{"compound": "Al1 Te4 V2", "space_group": "Fd-3m, #227", "method": "r2SCAN+rVV10", "density of electronic states at ε_F [per eV per atom]": 0.29}
{"compound": "La2RhIr4Ge3", "space_group": "P-4m2", "method": "r²SCAN", "L*": 75, "CIELAB a*": 1, "colour coordinate b*": 5, "colour coordinate C* (CIELAB)": 5}